Computed values

* lithium silver fluoride LiAgF₄ (space group P2₁/c), pressure: 5 GPa: HSE06@PBE computed smallest direct gap 3.754 eV
* calcium gallium oxide CaGa₄O₇ (space group C2/c), +2% biaxial strain parallel to (001): GFN1-xTB (tight binding) energy relative to the unstrained cell 4.616 meV/atom, mean in-plane stress, positive in tension 2.688 GPa